Calculated properties

tetragonal LiMg2Ni in No. 123
functional: rMS-RPBEl
heat of formation: -0.01 eV/atom

tetragonal Ge5Si in No. 115
functional: PBEsol
heat of formation: 0.01 eV/atom

rhombohedral BaBi2O6Pd in No. 146
functional: r²SCAN+D3(BJ)-ATM
heat of formation: -1.39 eV/atom

tetragonal Pt4S3Se in No. 121
functional: PET-MAD-S 1.6 (machine-learned potential)
heat of formation: -0.50 eV/atom

InGaAl2P2Sb2 in Pm
functional: LAK
heat of formation: -0.39 eV/atom

K2Mg2PSb in P4mm
functional: PET-MAD-S 1.6 (machine-learned potential)
heat of formation: -0.77 eV/atom

tetragonal S8Si3Sn in No. 81
functional: r2SCAN
heat of formation: -0.67 eV/atom

Zn2SbTe in Amm2
functional: MACE-MPA-0 (machine-learned potential)
heat of formation: -0.05 eV/atom

GePb3 in I-42d
functional: PBEsol
heat of formation: 0.30 eV/atom

tetragonal BaGa4Pt3 in No. 123
functional: r2SCAN
heat of formation: -0.76 eV/atom

rhombohedral MgPb3PtTe5 in No. 160
functional: HSE06
heat of formation: -0.43 eV/atom

TiVWSi6 in Fmm2
functional: r²SCAN-L
remark: doubtful: it includes the strain energy of another functional's geometry
heat of formation: -0.25 eV/atom